DFT results

clean Si(001)-(2×1) under −3.0% biaxial strain, reaction Ge2H6(g) → GeH3* + GeH3* (dissociative adsorption; the two halves go to facing atoms of two dimer rows) at whichever two nearby dimer atoms give the lowest path (bare Si and bare Si), 2.22 nm² cell by r²SCAN+rVV10 (remark: a state with two lone dangling bonds may have a lower, spin-polarized form) → length of the new Ge-Si bond in the product (shorter of two) 2.37 Å, length of the new Ge-Si bond in the product (longer of two) 2.38 Å